DFT results

When the reaction Si-O + NH3 → Si-NH2 + H-O of one molecule with one Si-O bond in vitreous ZrSiO₄ (at one 1.68 Å bond picked as typical, with the attacked Si bonded to 4 O, and the leaving O to 2 Si and 1 Zr at angles of 87° and 123° to the bond) is calculated with r²SCAN+rVV10 (remark: a learned potential made the glass; other bonds change too; the highest of 3 saddles; rough, as the saddle's unstable mode wasn't resolved; a higher saddle may lie on the way), the transition-state ΔZPE with respect to the free molecule and the bare glass is 0.14 eV.
We ran r²SCAN+rVV10 on the reaction Si-O + CH3OH → Si-OCH3 + H-O of one molecule with one Si-O bond in SiO₂ glass with six Si atoms per OH group (represented by Si₃₆O₇₅H₆) (at one 1.62 Å bond picked as typical, with the attacked Si bonded to 4 O, and the leaving O to 2 Si at an angle of 128° to the bond) (remark: the glass is a bond-switching model; the highest of 2 saddles; rough, as the saddle's unstable mode wasn't resolved; a higher saddle may lie on the way) and found that its transition-state ΔZPE with respect to the free molecule and the bare glass is 0.06 eV.
When the reaction Ta-O + H2S → Ta-SH + H-O of one molecule with one Ta-O bond in vitreous Ta₂O₅ (at one 1.94 Å bond picked for a low product, with the attacked Ta bonded to 6 O, and the leaving O to 2 Ta at an angle of 133° to the bond) is calculated with r²SCAN+rVV10 (remark: a learned potential made the glass; other bonds change too; the attacked bond doesn't fully break; a higher saddle may lie on the way), the transition-state ΔZPE with respect to the free molecule and the bare glass is 0.03 eV.
When the reaction Si-O + HCl → Si-Cl + H-O of one molecule with one Si-O bond in amorphous SiO_x (x = 1.75) in a supercell of composition Si₄₀O₇₀ (at one 1.64 Å bond picked for a low product, with the attacked Si bonded to 3 O and 1 Si, and the leaving O to 2 Si at an angle of 139° to the bond) is calculated with r²SCAN+rVV10 (remark: the glass is a bond-switching model; rough, as the saddle's unstable mode wasn't resolved), the transition-state ΔZPE with respect to the free molecule and the bare glass is 0.07 eV.
When the reaction Co(CO)3(NO) → Co(CO)2(NO)* + CO (neutral ligand's displacement) on hydroxylated m-HfO₂(-111) with 2.3 terminal and 2.3 bridging OH groups per nm² (1.31 nm² cell) is calculated with r²SCAN+rVV10, the difference in zero-point energy between the transition state and the separated reactants is -0.04 eV and the ZPE correction to the reaction energy, separated reactants → separated products is -0.07 eV.
We ran r²SCAN+rVV10 on the reaction Si-Si + H2S → Si-SH + H-Si of one molecule with one Si-Si bond in hydrogenated amorphous silicon, with 10% H (modelled as H12Si108) (at one 2.45 Å bond picked for a low product, with the attacked Si bonded to 1 H and 3 Si, and the leaving Si to 4 Si at angles of 109°, 119° and 122° to the bond) (remark: a learned potential made the glass; other bonds change too; some cells of the glass have a lower form) and found that its transition-state ΔZPE with respect to the free molecule and the bare glass is -0.05 eV.
When the reaction Sn-O + H2 → Sn-H + H-O of one molecule with one Sn-O bond in vitreous ZnSnO₃ (at one 1.96 Å bond picked for a low product, with the attacked Sn bonded to 5 O, and the leaving O to 1 Sn and 2 Zn at angles of 110° and 112° to the bond) is calculated with r²SCAN+rVV10 (remark: a learned potential made the glass; other bonds change too; reducing the cations instead may be far more favourable; the attacked bond doesn't fully break), the transition-state ΔZPE with respect to the free molecule and the bare glass is 0.16 eV and the reaction-energy zero-point correction ΔZPE (free gas and pristine glass as reference) is 0.24 eV.
When the reaction La-O + NH3 → La-NH2 + H-O of one molecule with one La-O bond in vitreous La₂Si₂O₇ (at one 2.68 Å bond picked as typical, with the attacked La bonded to 7 O, and the leaving O to 1 Si and 3 La at angles of 88°, 102° and 105° to the bond) is calculated with r²SCAN+rVV10 (remark: a learned potential made the glass; other bonds change too; rough, as the saddle's unstable mode wasn't resolved; includes a lasting rearrangement of the glass; a higher saddle may lie on the way), the transition-state ΔZPE with respect to the free molecule and the bare glass is 0.06 eV.